Calculated properties

- bare Si(100), with buckled dimers (p(2×2)) versus amorphous Si2N2O with 1.7 NH2, 3.4 OH and 3.4 NH per nm², initial uptake of SiH3Cl with no inhibitor, precursor pressure of 10 Pa: transition-state theory on r²SCAN+rVV10 (no better than guessing on published processes) (remark: this method missed its lab check on sticking probabilities; first steps on ideal surfaces, not a film's selectivity; one patch of a glass that a learned potential made; the slab has a lower form; this approach missed its lab check on selectivity) log10 uptake rate ratio (bare Si to Si2N2O) at 400 °C 4.5, log10 uptake rate ratio (bare Si to Si2N2O) at 500 °C 3.9, log10 uptake rate ratio (bare Si to Si2N2O) at 600 °C 3.1